Computed values

Se$_3$TeY$_2$ [P$\bar{4}$m2] | HSE06 | density of states within about 0.4 eV of the Fermi energy: 0.141 states/eV per atom | ΔE$_{mix}$ vs. P4/nmm YTe$_2$ and P4/nmm YSe$_2$: 7.715 meV per atom